r2SCAN+rVV10 predicts that bis(ethylcyclopentadienyl)ruthenium adsorbed on a full inhibitor layer of trimethoxy(propyl)silane (bound by Si(nPr)(OMe)3 → SiC5H13O2* + CH3O*; 1.7 per nm²), less one molecule per cell, on pristine (100) surface of TiN (1.78 nm² supercell) (remark: its electronic state is in doubt) has a minimum C(molecule)–Ti(surface) distance of 2.85 Å, a precursor Ru height relative to the top of the undisturbed layer (highest heavy atom) of 0.3 Å and a sum of the Bader net atomic charges over the adsorbed molecule of -0.05 e.